{"compound": "MgRuZn6", "space_group": "C2/m", "method": "r2SCAN meta-GGA", "400–700 nm absorption cross section per volume of a sphere in water in the small-particle limit [μm²/μm³]": 8.7, "700–1350 nm absorption cross section per volume of a sphere in water in the small-particle limit [μm²/μm³]": 3.7}
{"compound": "LaPd7P2", "space_group": "I4/mmm", "method": "r2SCAN meta-GGA", "400–700 nm absorption cross section per volume of a sphere in water in the small-particle limit [μm²/μm³]": 14, "700–1350 nm absorption cross section per volume of a sphere in water in the small-particle limit [μm²/μm³]": 7.4}
{"compound": "BaCa4Zn", "space_group": "P4/mmm", "method": "r2SCAN meta-GGA", "400–700 nm absorption cross section per volume of a sphere in water in the small-particle limit [μm²/μm³]": 52, "700–1350 nm absorption cross section per volume of a sphere in water in the small-particle limit [μm²/μm³]": 6.6}
{"compound": "La2YPt3Ge4", "space_group": "P-4m2", "method": "r2SCAN meta-GGA", "400–700 nm absorption cross section per volume of a sphere in water in the small-particle limit [μm²/μm³]": 16, "700–1350 nm absorption cross section per volume of a sphere in water in the small-particle limit [μm²/μm³]": 6.6}
{"compound": "Mg3Pd2AuIn3", "space_group": "P-62m", "method": "r2SCAN meta-GGA", "400–700 nm absorption cross section per volume of a sphere in water in the small-particle limit [μm²/μm³]": 15, "700–1350 nm absorption cross section per volume of a sphere in water in the small-particle limit [μm²/μm³]": 3.6}
{"compound": "Y5Pd2Sb", "space_group": "I4/mcm", "method": "r2SCAN meta-GGA", "400–700 nm absorption cross section per volume of a sphere in water in the small-particle limit [μm²/μm³]": 23, "700–1350 nm absorption cross section per volume of a sphere in water in the small-particle limit [μm²/μm³]": 6.2}
{"compound": "Y3Zn4Ge4", "space_group": "Immm", "method": "r2SCAN meta-GGA", "400–700 nm absorption cross section per volume of a sphere in water in the small-particle limit [μm²/μm³]": 12, "700–1350 nm absorption cross section per volume of a sphere in water in the small-particle limit [μm²/μm³]": 4.4}
{"compound": "BaNiRhAs2", "space_group": "I-4m2", "method": "r2SCAN meta-GGA", "400–700 nm absorption cross section per volume of a sphere in water in the small-particle limit [μm²/μm³]": 21, "700–1350 nm absorption cross section per volume of a sphere in water in the small-particle limit [μm²/μm³]": 12}
{"compound": "TbCo6Ge6", "space_group": "P6/mmm", "method": "r2SCAN meta-GGA", "400–700 nm absorption cross section per volume of a sphere in water in the small-particle limit [μm²/μm³]": 12, "700–1350 nm absorption cross section per volume of a sphere in water in the small-particle limit [μm²/μm³]": 4.7}
{"compound": "Mg6AuGa", "space_group": "I4/mmm", "method": "r2SCAN meta-GGA", "400–700 nm absorption cross section per volume of a sphere in water in the small-particle limit [μm²/μm³]": 7.9, "700–1350 nm absorption cross section per volume of a sphere in water in the small-particle limit [μm²/μm³]": 1.7}
{"compound": "Sr2Cu2In", "space_group": "Immm", "method": "r2SCAN meta-GGA", "400–700 nm absorption cross section per volume of a sphere in water in the small-particle limit [μm²/μm³]": 32, "700–1350 nm absorption cross section per volume of a sphere in water in the small-particle limit [μm²/μm³]": 4.6}
{"compound": "DyCu4Au", "space_group": "F-43m", "method": "r2SCAN meta-GGA", "400–700 nm absorption cross section per volume of a sphere in water in the small-particle limit [μm²/μm³]": 16, "700–1350 nm absorption cross section per volume of a sphere in water in the small-particle limit [μm²/μm³]": 9.2}
{"compound": "Sr2Ir3Al9", "space_group": "Cmcm", "method": "r2SCAN meta-GGA", "400–700 nm absorption cross section per volume of a sphere in water in the small-particle limit [μm²/μm³]": 11, "700–1350 nm absorption cross section per volume of a sphere in water in the small-particle limit [μm²/μm³]": 6.6}
{"compound": "Ba2AuGa3Al4", "space_group": "P-4m2", "method": "r2SCAN meta-GGA", "400–700 nm absorption cross section per volume of a sphere in water in the small-particle limit [μm²/μm³]": 12, "700–1350 nm absorption cross section per volume of a sphere in water in the small-particle limit [μm²/μm³]": 5.9}
{"compound": "HfPtAl", "space_group": "P-62c", "method": "r2SCAN meta-GGA", "400–700 nm absorption cross section per volume of a sphere in water in the small-particle limit [μm²/μm³]": 13, "700–1350 nm absorption cross section per volume of a sphere in water in the small-particle limit [μm²/μm³]": 3.5}
{"compound": "Pt5CdGe", "space_group": "P4/mmm", "method": "r2SCAN meta-GGA", "400–700 nm absorption cross section per volume of a sphere in water in the small-particle limit [μm²/μm³]": 14, "700–1350 nm absorption cross section per volume of a sphere in water in the small-particle limit [μm²/μm³]": 4.5}
{"compound": "YbMgGa4", "space_group": "P-6m2", "method": "r2SCAN meta-GGA", "400–700 nm absorption cross section per volume of a sphere in water in the small-particle limit [μm²/μm³]": 7.2, "700–1350 nm absorption cross section per volume of a sphere in water in the small-particle limit [μm²/μm³]": 3.3}
{"compound": "Ti5TaOs4", "space_group": "P4/mmm", "method": "r2SCAN meta-GGA", "400–700 nm absorption cross section per volume of a sphere in water in the small-particle limit [μm²/μm³]": 6.2, "700–1350 nm absorption cross section per volume of a sphere in water in the small-particle limit [μm²/μm³]": 3.8}
{"compound": "TaCrB2", "space_group": "Amm2", "method": "r2SCAN meta-GGA", "400–700 nm absorption cross section per volume of a sphere in water in the small-particle limit [μm²/μm³]": 13, "700–1350 nm absorption cross section per volume of a sphere in water in the small-particle limit [μm²/μm³]": 5.3}
{"compound": "Sr4FeSnO8", "space_group": "P4/mmm", "method": "r²SCAN+U", "400–700 nm absorption cross section per volume of a sphere in water in the small-particle limit [μm²/μm³]": 5.6, "700–1350 nm absorption cross section per volume of a sphere in water in the small-particle limit [μm²/μm³]": 2.9}
{"compound": "Ti5Nb2Mo2", "space_group": "C2/m", "method": "r2SCAN meta-GGA", "400–700 nm absorption cross section per volume of a sphere in water in the small-particle limit [μm²/μm³]": 12, "700–1350 nm absorption cross section per volume of a sphere in water in the small-particle limit [μm²/μm³]": 4.1}
{"compound": "SrScPd", "space_group": "P4/nmm", "method": "r2SCAN meta-GGA", "400–700 nm absorption cross section per volume of a sphere in water in the small-particle limit [μm²/μm³]": 31, "700–1350 nm absorption cross section per volume of a sphere in water in the small-particle limit [μm²/μm³]": 6.3}
{"compound": "Ca2CuGa6", "space_group": "P-3m1", "method": "r2SCAN meta-GGA", "400–700 nm absorption cross section per volume of a sphere in water in the small-particle limit [μm²/μm³]": 14, "700–1350 nm absorption cross section per volume of a sphere in water in the small-particle limit [μm²/μm³]": 3.3}
{"compound": "LiFeP", "space_group": "P4/nmm", "method": "r2SCAN meta-GGA", "400–700 nm absorption cross section per volume of a sphere in water in the small-particle limit [μm²/μm³]": 15, "700–1350 nm absorption cross section per volume of a sphere in water in the small-particle limit [μm²/μm³]": 3.5}
{"compound": "Y3Sn4", "space_group": "Cmcm", "method": "r2SCAN meta-GGA", "400–700 nm absorption cross section per volume of a sphere in water in the small-particle limit [μm²/μm³]": 13, "700–1350 nm absorption cross section per volume of a sphere in water in the small-particle limit [μm²/μm³]": 4.6}
{"compound": "SrRh2", "space_group": "Fd-3m", "method": "r2SCAN meta-GGA", "400–700 nm absorption cross section per volume of a sphere in water in the small-particle limit [μm²/μm³]": 21, "700–1350 nm absorption cross section per volume of a sphere in water in the small-particle limit [μm²/μm³]": 3.4}
{"compound": "Ti5Co4In", "space_group": "P4/mmm", "method": "r2SCAN meta-GGA", "400–700 nm absorption cross section per volume of a sphere in water in the small-particle limit [μm²/μm³]": 9.2, "700–1350 nm absorption cross section per volume of a sphere in water in the small-particle limit [μm²/μm³]": 5.7}
{"compound": "Hg3Tl", "space_group": "Pm-3m", "method": "r2SCAN meta-GGA", "400–700 nm absorption cross section per volume of a sphere in water in the small-particle limit [μm²/μm³]": 16, "700–1350 nm absorption cross section per volume of a sphere in water in the small-particle limit [μm²/μm³]": 8.4}
{"compound": "Sr2Pt4AgGa3", "space_group": "P-4m2", "method": "r2SCAN meta-GGA", "400–700 nm absorption cross section per volume of a sphere in water in the small-particle limit [μm²/μm³]": 24, "700–1350 nm absorption cross section per volume of a sphere in water in the small-particle limit [μm²/μm³]": 5.0}
{"compound": "yttrium monobismuthide", "space_group": "P63/mmc", "method": "r²SCAN+rVV10", "400–700 nm absorption cross section per volume of a sphere in water in the small-particle limit [μm²/μm³]": 12, "700–1350 nm absorption cross section per volume of a sphere in water in the small-particle limit [μm²/μm³]": 4.9}
{"compound": "La4Mg3Pd", "space_group": "P4/mmm", "method": "r2SCAN meta-GGA", "400–700 nm absorption cross section per volume of a sphere in water in the small-particle limit [μm²/μm³]": 21, "700–1350 nm absorption cross section per volume of a sphere in water in the small-particle limit [μm²/μm³]": 5.8}
{"compound": "La2Cu3InSn4", "space_group": "P-4m2", "method": "r2SCAN meta-GGA", "400–700 nm absorption cross section per volume of a sphere in water in the small-particle limit [μm²/μm³]": 13, "700–1350 nm absorption cross section per volume of a sphere in water in the small-particle limit [μm²/μm³]": 4.7}